Computed values

* short-circuited Rh/o-Hf0.5Zr0.5O2/Rh heterostructure (polar Pca2_1 phase, all layers (111)-oriented), 6 cation planes thick, ordered alloy, fcc Rh strained to fit the film, abrupt single-domain model, polarization counted from cubic fluorite, with 1/2 O removed and 1/2 F added for each outermost cation at its top interface, at the bottom electrode: LDA on r2SCAN+rVV10 geometries (remark: the same calculation in r2SCAN+rVV10 missed its lab check; includes any change in the interface's bonding) change in electron barrier height on polarisation reversal (pointing away from the electrode minus towards it) -0.12 eV
* Mo(110)/wz-Al0.67Sc0.33N(0001)/Mo(110) heterostructure under short-circuit conditions, 8 cation planes thick, ordered alloy with zigzag chains of the rarer cation, bcc Mo strained to fit the film, abrupt single-domain model, with Ta in place of the metal of the electrode's first plane at its top interface, at the top electrode: TASK on r2SCAN+rVV10 geometries (remark: the same calculation in r2SCAN+rVV10 missed its lab check; includes any change in the interface's bonding) change in electron barrier height on polarisation reversal (pointing away from the electrode minus towards it) -0.82 eV
* a shorted capacitor of polar (Pca21) Hf0.5Zr0.5O2 (001) between Ti-ended TiN(111) electrodes, 8 cation planes thick, ordered alloy, rock-salt TiN strained to fit the film, abrupt single-domain model, polarization counted from cubic fluorite, with Ti in place of all the outermost cations at its top interface, at the bottom electrode: spin-polarized r2SCAN+rVV10 on geometries relaxed without spin (remark: the same calculation in r2SCAN+rVV10 missed its lab check; sensitive to spin; electrons in the film probably pin an interface's barrier; includes any change in the interface's bonding) change in electron barrier height on polarisation reversal (pointing away from the electrode minus towards it) 0.43 eV
* zero-bias MIM junction of FE HfO2(111) (Pca2_1) with Ru(0001) on both sides, 6 cation planes thick, hcp Ru strained to fit the film, abrupt single-domain model, polarization counted from cubic fluorite, with 1/2 O added and 1/2 H added for each outermost cation at its top interface, at the top electrode: TASK on r2SCAN+rVV10 geometries (remark: the same calculation in r2SCAN+rVV10 missed its lab check; includes any change in the interface's bonding) change in electron barrier height on polarisation reversal (pointing away from the electrode minus towards it) 0.18 eV
* a shorted capacitor of polar (Pca21) ZrO2 (001) between W(110) electrodes, 8 cation planes thick, bcc W strained to fit the film, abrupt single-domain model, polarization counted from cubic fluorite, with 1 O added for each outermost cation at its top interface, at the top electrode: r2SCAN+rVV10 (remark: this method missed its lab check; includes any change in the interface's bonding) change in electron barrier height on polarisation reversal (pointing away from the electrode minus towards it) 0.64 eV, effective screening length 0.054 Å
* (0001) slab of GaN in the wurtzite structure between the NiO2 faces of shorted LaNiO3(001) electrodes, 8 cation planes thick, cubic perovskite LaNiO3 strained to fit the film, single domain: r2SCAN+rVV10 (remark: this method missed its lab check; an electrode reconstructed; an interface reacted; sensitive to spin; includes any change in the interface's bonding) change in electron barrier height on polarisation reversal (pointing away from the electrode minus towards it) 0.07 eV, effective screening length 0.002 Å
* a shorted capacitor of polar (Pca21) Hf0.5Zr0.5O2 (111) between Pt(111) electrodes, 6 cation planes thick, ordered alloy, fcc Pt strained to fit the film, abrupt single-domain model, polarization counted from cubic fluorite, with W in place of all the outermost cations and 1 O added for each outermost cation at its top interface, at the top electrode: LDA on r2SCAN+rVV10 geometries (remark: the same calculation in r2SCAN+rVV10 missed its lab check; an electrode reconstructed; sensitive to spin; includes any change in the interface's bonding) change in electron barrier height on polarisation reversal (pointing away from the electrode minus towards it) 0.34 eV
* short-circuited Re(0001)/wurtzite Zn0.67Mg0.33O(0001)/Re(0001) capacitor, 8 cation planes thick, ordered alloy with zigzag chains of the rarer cation, hcp Re strained to fit the film, single domain: LDA on r2SCAN+rVV10 geometries (remark: the same calculation in r2SCAN+rVV10 missed its lab check; an interface reacted; a band edge is near the Fermi level in r2SCAN+rVV10, so carriers may spill into the film; includes any change in the interface's bonding) change in electron barrier height on polarisation reversal (pointing away from the electrode minus towards it) -0.77 eV
* zero-bias MIM junction of FE Hf0.5Zr0.5O2(111) (Pca2_1) with Ru(0001) on both sides, 6 cation planes thick, ordered alloy, hcp Ru strained to fit the film, abrupt single-domain model, polarization counted from cubic fluorite, with Nb in place of the metal of the electrode's first plane at its top interface, at the bottom electrode: RPBE on r2SCAN+rVV10 geometries (remark: the same calculation in r2SCAN+rVV10 missed its lab check; includes any change in the interface's bonding) change in electron barrier height on polarisation reversal (pointing away from the electrode minus towards it) -0.22 eV
* polar orthorhombic Hf0.5Zr0.5O2(001) thin film (space group Pca2_1) with silicon-terminated CoSi2(001) top and bottom electrodes shorted together, 8 cation planes thick, ordered alloy, fluorite-type CoSi2 strained to fit the film, abrupt single-domain model, polarization counted from cubic fluorite, with 1/2 O added for each outermost cation at its top interface, at the top electrode: PBEsol on r2SCAN+rVV10 geometries (remark: the same calculation in r2SCAN+rVV10 missed its lab check; the electrode is strained by up to 5.1%; includes any change in the interface's bonding) change in electron barrier height on polarisation reversal (pointing away from the electrode minus towards it) 1.32 eV
* a shorted capacitor of tetragonal (P4mm) BaTiO3 (001) between Pt(001) electrodes, 17 cation planes thick, ending in BaO, fcc Pt strained to fit the film, abrupt single-domain model, with Sr in place of all the outermost cations at its top interface, at the top electrode: r2SCAN+rVV10 (remark: this method missed its lab check; includes any change in the interface's bonding) change in electron barrier height on polarisation reversal (pointing away from the electrode minus towards it) 0.32 eV, effective screening length 0.040 Å
* zero-bias MIM junction of FE Hf0.5Zr0.5O2(001) (Pca2_1) with W(110) on both sides, 8 cation planes thick, ordered alloy, bcc W strained to fit the film, abrupt single-domain model, polarization counted from cubic fluorite, with 1/2 N added for each outermost cation at its top interface, at the top electrode: PBEsol on r2SCAN+rVV10 geometries (remark: the same calculation in r2SCAN+rVV10 missed its lab check; includes any change in the interface's bonding) change in electron barrier height on polarisation reversal (pointing away from the electrode minus towards it) -0.22 eV
* zero-bias MIM junction of FE ZrO2(001) (Pca2_1) with Zr(0001) on both sides, 8 cation planes thick, hcp Zr strained to fit the film, abrupt single-domain model, polarization counted from cubic fluorite: PBEsol with a finer k-mesh on r2SCAN+rVV10 geometries (remark: the same calculation in r2SCAN+rVV10 missed its lab check; the electrode is strained by up to 6.2%; an electrode reconstructed; includes any change in the interface's bonding) change in electron barrier height on polarisation reversal (pointing away from the electrode minus towards it) 0.14 eV
* shorted metal-ferroelectric-metal structure of Pca2_1 HfO2(001) with Ti-terminated TiN(111) as top and bottom electrodes, 8 cation planes thick, rock-salt TiN strained to fit the film, abrupt single-domain model, polarization counted from cubic fluorite, with 1 O added for each outermost cation at its top interface, at the top electrode: spin-polarized r2SCAN+rVV10 on geometries relaxed without spin (remark: the same calculation in r2SCAN+rVV10 missed its lab check; includes any change in the interface's bonding) change in electron barrier height on polarisation reversal (pointing away from the electrode minus towards it) 0.73 eV
* zero-bias MIM junction of FE Hf0.5Zr0.5O2(001) (Pca2_1) with Mo(110) on both sides, 8 cation planes thick, ordered alloy, bcc Mo strained to fit the film, abrupt single-domain model, polarization counted from cubic fluorite, with 1/2 N added for each outermost cation at its top interface, at the bottom electrode: TASK on r2SCAN+rVV10 geometries (remark: the same calculation in r2SCAN+rVV10 missed its lab check; includes any change in the interface's bonding) change in electron barrier height on polarisation reversal (pointing away from the electrode minus towards it) -0.02 eV
* zero-bias MIM junction of FE ZrO2(111) (Pca2_1) with Ru(0001) on both sides, 6 cation planes thick, hcp Ru strained to fit the film, abrupt single-domain model, polarization counted from cubic fluorite, with 1 O added for each outermost cation at its top interface, at the top electrode: TASK on r2SCAN+rVV10 geometries (remark: the same calculation in r2SCAN+rVV10 missed its lab check; includes any change in the interface's bonding) change in electron barrier height on polarisation reversal (pointing away from the electrode minus towards it) 0.37 eV
* short-circuited capacitor of orthorhombic Pca2_1 Hf0.5Zr0.5O2(001) with HfN(001) electrodes, 8 cation planes thick, ordered alloy, rock-salt HfN strained to fit the film, abrupt single-domain model, polarization counted from cubic fluorite: LDA on r2SCAN+rVV10 geometries (remark: the same calculation in r2SCAN+rVV10 missed its lab check; includes any change in the interface's bonding) change in electron barrier height on polarisation reversal (pointing away from the electrode minus towards it) 0.94 eV
* a shorted capacitor of polar (Pca21) HfO2 (001) between W(110) electrodes, 8 cation planes thick, bcc W strained to fit the film, abrupt single-domain model, polarization counted from cubic fluorite, with 1/2 O added and 1/2 H added for each outermost cation at its top interface, at the top electrode: r2SCAN+rVV10 (remark: this method missed its lab check; includes any change in the interface's bonding) change in electron barrier height on polarisation reversal (pointing away from the electrode minus towards it) -0.01 eV, effective screening length -0.001 Å
* zero-bias junction of w-Zn0.67Mg0.33O(0001) with V-terminated VN(111) on both sides, 8 cation planes thick, ordered alloy with zigzag chains of the rarer cation, rock-salt VN strained to fit the film, single domain: r2SCAN+rVV10 (remark: this method missed its lab check; an electrode reconstructed; an interface reacted; carriers spilled into the film in r2SCAN+rVV10, so barriers and fields reflect a pinned band edge, not the interface; includes any change in the interface's bonding) change in electron barrier height on polarisation reversal (pointing away from the electrode minus towards it) -1.80 eV, effective screening length -0.088 Å
* a shorted capacitor of polar (Pca21) ZrO2 (001) between Si-ended NiSi2(001) electrodes, 8 cation planes thick, fluorite-type NiSi2 strained to fit the film, abrupt single-domain model, polarization counted from cubic fluorite: LDA on r2SCAN+rVV10 geometries (remark: the same calculation in r2SCAN+rVV10 missed its lab check; the electrode is strained by up to 5.8%; an electrode reconstructed; includes any change in the interface's bonding) change in electron barrier height on polarisation reversal (pointing away from the electrode minus towards it) -0.04 eV
* short-circuited Ir/o-Hf0.5Zr0.5O2/Ir heterostructure (polar Pca2_1 phase, all layers (111)-oriented), 6 cation planes thick, ordered alloy, fcc Ir strained to fit the film, abrupt single-domain model, polarization counted from cubic fluorite, with 1 O removed for each outermost cation at its top interface, at the bottom electrode: TASK on r2SCAN+rVV10 geometries (remark: the same calculation in r2SCAN+rVV10 missed its lab check; includes any change in the interface's bonding) change in electron barrier height on polarisation reversal (pointing away from the electrode minus towards it) -0.23 eV
* W(110)/wz-ZnO(0001)/W(110) heterostructure under short-circuit conditions, 8 cation planes thick, bcc W strained to fit the film, single domain: RPBE on r2SCAN+rVV10 geometries (remark: the same calculation in r2SCAN+rVV10 missed its lab check; an interface reacted; sensitive to the k-mesh; a band edge is near the Fermi level in r2SCAN+rVV10, so carriers may spill into the film; includes any change in the interface's bonding) change in electron barrier height on polarisation reversal (pointing away from the electrode minus towards it) -0.16 eV
* zero-bias junction of w-ZnO(0001) with Ta-terminated TaC(111) on both sides, 8 cation planes thick, rock-salt TaC strained to fit the film, single domain: RPBE on r2SCAN+rVV10 geometries (remark: the same calculation in r2SCAN+rVV10 missed its lab check; an interface reacted; sensitive to the k-mesh; carriers spilled into the film in r2SCAN+rVV10, so barriers and fields reflect a pinned band edge, not the interface; includes any change in the interface's bonding) change in electron barrier height on polarisation reversal (pointing away from the electrode minus towards it) -0.86 eV
* zero-bias junction of w-Al0.67Sc0.33N(0001) with Ti-terminated TiN(111) on both sides, 8 cation planes thick, ordered alloy with zigzag chains of the rarer cation, rock-salt TiN strained to fit the film, abrupt single-domain model, with W in place of the metal of the electrode's first plane at its top interface, at the top electrode: r2SCAN+rVV10 (remark: this method missed its lab check; the electrode is strained by up to 5.6%; an electrode reconstructed; includes any change in the interface's bonding) change in electron barrier height on polarisation reversal (pointing away from the electrode minus towards it) -0.71 eV, effective screening length -0.028 Å
* a shorted capacitor of polar (Pca21) ZrO2 (111) between Co(0001) electrodes, 6 cation planes thick, hcp Co strained to fit the film, abrupt single-domain model, polarization counted from cubic fluorite: PBEsol on r2SCAN+rVV10 geometries (remark: the same calculation in r2SCAN+rVV10 missed its lab check; an electrode reconstructed; includes any change in the interface's bonding) change in electron barrier height on polarisation reversal (pointing away from the electrode minus towards it) -0.02 eV
* shorted metal-ferroelectric-metal structure of Pca2_1 Hf0.5Zr0.5O2(001) with Zr-terminated ZrB2(0001) as top and bottom electrodes, 8 cation planes thick, ordered alloy, AlB2-type ZrB2 strained to fit the film, abrupt single-domain model, polarization counted from cubic fluorite: PBEsol with a finer k-mesh on r2SCAN+rVV10 geometries (remark: the same calculation in r2SCAN+rVV10 missed its lab check; includes any change in the interface's bonding) change in electron barrier height on polarisation reversal (pointing away from the electrode minus towards it) 0.63 eV
* a shorted capacitor of wurtzite AlN (0001) between Ru(0001) electrodes, 16 cation planes thick, hcp Ru strained to fit the film, abrupt single-domain model: LDA on r2SCAN+rVV10 geometries (remark: the same calculation in r2SCAN+rVV10 missed its lab check; sensitive to the k-mesh; includes any change in the interface's bonding) change in electron barrier height on polarisation reversal (pointing away from the electrode minus towards it) -0.14 eV
* a shorted capacitor of polar (Pca21) Hf0.5Zr0.5O2 (001) on Ti-ended TiN(111) and under Pd(111), 8 cation planes thick, ordered alloy, rock-salt TiN and fcc Pd strained to fit the film, abrupt single-domain model, polarization counted from cubic fluorite, at the bottom electrode: r2SCAN+rVV10 (remark: this method missed its lab check; the top electrode is strained by up to 5.4%; includes any change in the interface's bonding) change in electron barrier height on polarisation reversal (pointing away from the electrode minus towards it) 0.80 eV, effective screening length 0.063 Å
* shorted metal-ferroelectric-metal structure of Pca2_1 ZrO2(001) with Ti-terminated TiN(111) as top and bottom electrodes, 8 cation planes thick, rock-salt TiN strained to fit the film, abrupt single-domain model, polarization counted from cubic fluorite, with 1/2 O removed and 1/2 N added for each outermost cation at its top interface, at the top electrode: r2SCAN+rVV10 (remark: this method missed its lab check; a band edge is near the Fermi level in r2SCAN+rVV10, so carriers may spill into the film; electrons in the film probably pin an interface's barrier; includes any change in the interface's bonding) change in electron barrier height on polarisation reversal (pointing away from the electrode minus towards it) 0.77 eV